DFT (PBEsol) predicts that the P–Si complex (P(Ge)–Si(Ge)) in Ge (C_3v configuration in the +1 charge state, lattice constants fixed at measured values) has a d(Si–P) at the defect (64-atom host supercell, 1 k-point) of 2.349 angstrom.